First-principles data

r2SCAN+rVV10 run on atomic F on adsorbate-free rutile SnO2(110), 0.78/nm² coverage (remark: the gap nearly closes, so it's sensitive to the cell and method) finished: min. d(F–Sn), adsorbate F to surface Sn = 1.92 angstrom